{"formula": "SnF4", "sg": "I4/mmm, no. 139", "xc": "r²SCAN+rVV10", "field gradient Vzz (Sn) [×10²¹ V/m²]": -25.3, "field gradient's asymmetry (Sn)": 0.00}
{"formula": "SrAg6Al4", "sg": "P-6m2, no. 187", "xc": "r2SCAN", "interband ε2 (0.5 eV)": 113, "interband ε2 (0.75 eV)": 66, "interband ε2 (1 eV)": 39, "interband ε2 (1.25 eV)": 26, "interband ε2 (1.5 eV)": 16, "interband ε2 (2 eV)": 12}
{"formula": "Sc3BBi", "sg": "Cmmm, no. 65", "xc": "r2SCAN", "net spin moment (with spin-orbit coupling) [μB per formula unit]": 0.57}
{"formula": "Sc5CCl8", "sg": "C2/m, no. 12", "xc": "r2SCAN", "field gradient Vzz (C) [×10²¹ V/m²]": -0.50, "field gradient's asymmetry (C)": 0.08}
{"formula": "Ba2Ta2TeO10", "sg": "Pbca, no. 61", "xc": "r2SCAN", "shear modulus [GPa]": 49.0, "Young's modulus [GPa]": 123, "Poisson ratio": 0.26, "density [g/cm³]": 6.78, "hydrostatic bulk modulus [GPa]": 82.9, "universal anisotropy index": 0.54}
{"formula": "Ge2SiAs3", "sg": "C2/m, no. 12", "xc": "r²SCAN+rVV10", "energy of formation [eV/atom]": -0.07}
{"formula": "Ag2HgSnSe2S2", "sg": "Fmm2", "xc": "HSE06 + spin-orbit coupling", "hole mass in the heaviest direction [m_e]": 5.0, "hole density of states mass [m_e]": 0.75, "effective density of valence states at 300 K [per cm³]": 1.6e+19}
{"formula": "ordered Cs0.5Rb0.5ClO3", "sg": "C2/c, no. 15", "xc": "r2SCAN", "distance to the next valence band [eV]": 0.00}
{"formula": "K2Li2TiSe4", "sg": "I-42m, no. 121", "xc": "r²SCAN+rVV10", "remark": "elastically unstable", "elastic constant (C11) [GPa]": 30.3, "elastic constant (C12) [GPa]": 10.9, "elastic constant (C13) [GPa]": 16.0, "elastic constant (C33) [GPa]": 35.6, "elastic constant (C44) [GPa]": -10.8, "elastic constant (C66) [GPa]": 9.0}
{"formula": "ordered Rb1.5Li0.5CoBr4", "sg": "P-3m1, no. 164", "xc": "r²SCAN+U+rVV10 shifted to the HSE06 gap", "refractive index at 589 nm (across c)": 1.75, "refractive index at 589 nm (along c)": 1.78}
{"formula": "SrBiBS4", "sg": "P2_1/m, no. 11", "xc": "r2SCAN", "energy of formation [eV/atom]": -1.02}
{"formula": "Co4Zn3", "sg": "I4/mmm, no. 139", "xc": "r2SCAN", "colour CIELAB (L*)": 85, "colour CIELAB (a*)": -1, "colour CIELAB (b*)": 10, "colour CIELAB (C*)": 10}
{"formula": "Rb2KCdBr5", "sg": "I4/mcm, no. 140", "xc": "r²SCAN+rVV10", "electron density of states mass [m_e]": 0.45, "effective density of conduction states at 300 K [per cm³]": 7.6e+18, "distance to the next conduction band [eV]": 1.05, "hole mass [m_e]": 4.7, "hole density of states mass [m_e]": 3.6, "effective density of valence states at 300 K [per cm³]": 1.7e+20}
{"formula": "rock-salt CaPo", "xc": "r²SCAN+rVV10", "calculated band gap [eV]": 1.72}
{"formula": "Cu2MgSe2", "sg": "P2_1, no. 4", "xc": "r²SCAN + spin-orbit coupling", "valence spin splitting [meV]": 0.00, "conduction spin splitting [meV]": 0.00}
{"formula": "AgNiSe2", "sg": "P6_3/mmc, no. 194", "xc": "r2SCAN", "unscreened plasma energy of free electrons [eV]": 2.56, "least unscreened plasma energy over polarisations [eV]": 0.42, "lowest plasmon [eV]": 17.39, "sunlight absorbed by an opaque piece [%]": 57, "daylight through a 10 nm film [%]": 34, "width of hyperbolic range [eV]": 0.04}